Calculated properties

| Compound | Symmetry | Case | experimental value | Functional | Remark | Result |
|---|---|---|---|---|---|---|
| AgCd2GaSe2S2 | Fmm2 | - | - | GGA-PBEsol | doubtful | mean electronic relative permittivity 7.913; long-wavelength refractive index (mean over directions) 2.813 |
| CsRb3Pb4Br12 | Pm | - | - | r2SCAN-L | doubtful: it includes the strain energy of another functional's geometry | energy of formation -1.55 eV per atom |
| W3Zn2CdIn6 | Fmmm | on the lattice of W3Zn2CdAl6 | - | AM05 | - | density of states within about 0.4 eV of the Fermi level 0.220 states/eV per atom |
| Ruddlesden–Popper Ti$_2$Sr$_3$O$_7$ | I4/mmm | +0.8% biaxial strain in the (001) plane | - | r2SCAN meta-GGA | without LO-TO splitting | top optical phonon 697 cm⁻¹ |
| GaW$_2$C | P6$_3$/mmc | - | - | DFT-LDA | - | volume 12.9 Å³ per atom |
| Sr4Br3Cl5 | Pm | - | - | r2SCAN+D3(BJ) | - | mean electronic relative permittivity 2.759; long-wavelength refractive index (mean over directions) 1.661 |
| ZnTe | R3m | - | ZnTe (phase not stated): band gap = 2.26 eV (300 K, direct; zincblende and wurtzite not distinguished) | HSE06 hybrid DFT | - | calculated band gap 2.39 eV |
| B7N5P2 | I-4m2 | - | - | vdW-DF-cx | doubtful | hole mass (harmonic mean over directions) 0.439 m_e |
| Ag$_3$Pt | Pm$\bar{3}$m | +3% uniaxial strain along [111] | - | PET-OMAD-S (machine-learned potential) | - | lowest optical phonon at the zone centre (negative if imaginary) 108.5 cm⁻¹ |
| NiTiP | P6$_3$/mmc | - | - | GGA-PBEsol | - | resistivity at 300 K 74.0 μΩ cm |
| PtSBr$_2$ | P2$_1$/m | +2% biaxial strain in the (100) plane | - | rVV10 | - | volume 25.8 Å³ per atom |
| GaBNAs | Amm2 | - | - | PET-OMat-S+D3(BJ) (machine-learned potential) | - | bulk modulus 88 GPa |